At the PBE level, a substitutional Zn impurity at the Au site (Zn_{Au}) in orthorhombic AuIn₂Sn₂ [Aea2, no. 41] (25% Zn-doped) shows a N(E) within ~0.4 eV of E_F of 0.438 states/eV per atom.
According to PBE+D3, monoclinic Si₆C₅Ge [Cm, no. 8] has a N(E) within ~0.4 eV of E_F of 0.101 states/eV per atom.
At the PBEsol level, cubic cobalt monoaluminide [P2₁3, no. 198] shows a N(E) within ~0.4 eV of E_F of 0.895 states/eV per atom.
According to revPBE, Pt2CoNiCu4Al8 [Fmm2] has a N(E) within ~0.4 eV of E_F of 0.323 states/eV per atom and a ΔH_mix relative to PtNiCu₂Al₄ (Pmm2) and PtCoCu₂Al₄ (Pmm2) of 0.565 meV/atom.
According to r2SCAN, orthorhombic Ru₂NbVO₈ [Immm, no. 71] has a N(E) within ~0.4 eV of E_F of 0.371 states/eV per atom, a spin polarisation near the Fermi level of -47.66 % and a largest atomic spin magnetic moment of 0.883 μ_B.
At the PBE level, a neutral Co-site vacancy (V_{Co}) (site 1 of 2) in orthorhombic Co₃NiSi₈ [Cmmm, no. 65] (24-atom supercell) shows a N(E) within ~0.4 eV of E_F of 0.288 states/eV per atom.
According to LDA, Zr substituting for Ti in TiNbSi4 [F222] (25% Zr) has a N(E) within ~0.4 eV of E_F of 0.270 states/eV per atom.
At the PBEsol level, ZrTa5C6 [P-3m1] shows a N(E) within ~0.4 eV of E_F of 0.297 states/eV per atom, a G_VRH of 225.8 GPa, a polycrystalline Young's modulus (Hill) of 550.2 GPa, a stiffness matrix element C11 of 611.9 GPa, a stiffness matrix element C12 of 161.2 GPa and a stiffness matrix element C13 of 202.3 GPa.
According to r2SCAN, a substitutional Nb impurity at the W site (Nb_{W}) (6-fold site) in trigonal W₂Ti₂C₃Si [P3̄m1, no. 164] (8.33% Nb-doped) has a N(E) within ~0.4 eV of E_F of 0.381 states/eV per atom.
According to PBEsol, W substituting for Ti in TiMoAl4 [Amm2] (under -1% of biaxial strain in the (010) plane (on the ordered crystal's own axes), 25% W) has a N(E) within ~0.4 eV of E_F of 0.616 states/eV per atom.
According to PBEsol, Mn substituting for Mo in WMoN2 [P3m1] (11.1% Mn) has a N(E) within ~0.4 eV of E_F of 0.652 states/eV per atom, a spin polarisation near the Fermi level of -1.72 %, a total spin magnetic moment of the cell of 1.029 μ_B and a largest atomic spin magnetic moment of 1.121 μ_B.
According to PBE, L10 FeNi [P4/mmm, no. 123] has a N(E) within ~0.4 eV of E_F of 0.766 states/eV per atom, a spin polarisation near the Fermi level of -43.51 %, a largest atomic spin magnetic moment of 2.653 μ_B, a direction-averaged ω_p of 6.350 eV, an in-plane Drude plasma frequency of 6.425 eV and a free-carrier plasma energy in the c direction of 6.197 eV. When Fe0.5Ni0.5 (alloy, Fm-3m) is measured, the ordered moment is 2.6 μB (for Fe, neutron diffraction and magnetometry).